Task: estimate the LAK on r2SCAN geometries result for a Ga atom (bonded to 4 O; 1.72 Å from the defect) at an O vacancy with two H 3.4 and 5.8 Å away (charge +2; as one H on metal and a hydroxyl; the missing O was bonded to 2 Ga and 1 Zn; the metals nearest to the vacant site are Ga at 1.7 Å, Ga at 2.0 Å, Zn at 2.2 Å, Ga at 3.3 Å and Zn at 3.4 Å) in gallium zinc oxide (amorphous, 2 Ga per 1 Zn) (remark: such values missed their lab check; a learned potential made the glass; includes a lasting rearrangement of the glass).
Answer: quadrupole coupling C_Q of ⁷¹Ga -20.1 MHz

Task: estimate the LAK on r2SCAN geometries result for a Ga atom (bonded to 4 O at 1.78 to 1.89 Å) in amorphous Ga-Zn oxide (Ga:Zn = 1:1) (defect-free, quenched sample 8) (remark: such values missed their lab check; a learned potential made the glass).
Answer: quadrupole coupling C_Q of ⁷¹Ga -17.3 MHz

Q: What does LAK on r2SCAN geometries give for a Ga atom (bonded to 5 O; 3.12 Å from the defect) at interstitial H (charge -1; as a hydroxyl; nearest metals Ga at 2.2 Å, Zn at 2.5 Å, Ga at 2.5 Å, Ga at 2.7 Å and Ga at 3.1 Å) in amorphous Ga-Zn oxide (Ga:Zn = 5:1) (remark: such values missed their lab check; a learned potential made the glass; metals trap two of the electrons; includes a lasting rearrangement of the glass)?
A: The quadrupole coupling C_Q of ⁷¹Ga is -17.4 MHz.

Task: estimate the LAK on r2SCAN geometries result for a Ga atom (bonded to 4 O; 3.95 Å from the defect) at an O vacancy (charge +2; the missing O was bonded to 1 Ga and 2 Zn; nearest metals Ga at 2.2 Å, Zn at 2.4 Å, Zn at 2.6 Å, Ga at 3.2 Å and Ga at 3.5 Å) in amorphous phase of In-Ga-Zn-O with 1:4:1 cation stoichiometry (remark: such values missed their lab check; a learned potential made the glass; includes a lasting rearrangement of the glass).
Answer: quadrupole coupling C_Q of ⁷¹Ga 19.0 MHz

Task: estimate the r2SCAN result for a Ga atom (neighbours O at 1.90, 1.90, 1.93, 2.01 and 2.03 Å; nearest metal Ga at 2.86 Å; 3.57 Å from the defect) at an O vacancy (charge +2; the missing O was bonded to 3 Ga; nearest metals Ga at 1.4 Å, Ga at 2.0 Å, Ga at 2.3 Å, Ga at 2.7 Å and Ga at 3.3 Å) in glassy Ga2O3 (remark: such values missed their lab check; a learned potential made the glass).
Answer: quadrupole coupling C_Q of ⁷¹Ga -17.8 MHz and field-gradient asymmetry η 0.89

Task: estimate the HSE06 on r2SCAN geometries result for a Ga atom (bonded to 4 O; 3.07 Å from the defect) at interstitial H (charge +1; as a hydroxyl; nearest metals Ga at 2.4 Å, In at 2.8 Å, Ga at 2.8 Å, In at 3.0 Å and Ga at 3.1 Å) in indium gallium oxide (amorphous, 1 In per 2 Ga) (remark: such values missed their lab check; a learned potential made the glass).
Answer: quadrupole coupling C_Q of ⁷¹Ga -12.0 MHz

Q: What does HSE06 on r2SCAN geometries give for a Ga atom (bonded to 4 O; 3.80 Å from the defect) at an O vacancy (charge 0; the missing O was bonded to 3 Ga; nearest metals Ga at 1.4 Å, Ga at 1.8 Å, Ga at 2.2 Å, Ga at 3.4 Å and Ga at 3.4 Å) in indium gallium oxide (amorphous, 1 In per 5 Ga) (remark: such values missed their lab check; a learned potential made the glass)?
A: The quadrupole coupling C_Q of ⁷¹Ga is 29.4 MHz.

Task: estimate the r2SCAN result for a Ga atom (with a share of the trapped electrons; neighbours O at 1.82, 1.88 and 1.97 Å; nearest metal Ga at 2.44 Å; 1.87 Å from the defect) at an O vacancy (charge 0; the missing O was bonded to 2 Ga and 1 Zn; nearest metals Ga at 1.6 Å, Ga at 1.9 Å, Zn at 2.6 Å, Ga at 3.0 Å and Ga at 3.1 Å) in amorphous In-Ga-Zn oxide (In:Ga:Zn = 1:2:1) (remark: such values missed their lab check; a learned potential made the glass; the sign means little, as η is near 1).
Answer: quadrupole coupling C_Q of ⁷¹Ga -21.8 MHz and field-gradient asymmetry η 0.92